First-principles data

a Si dangling bond (backed by three O) with added Br near the interface of SiO2 on Si0.75Ge0.25(001) strained to Si, 3.6 Å into the amorphous SiO2 from interface 2
functional: DFT-HSE06
remark: one site in one model; shallow levels aren't counted; a lower structure may be missing
q (E_VBM ≤ E_F ≤ E_CBM, Si0.75Ge0.25): 0.00 e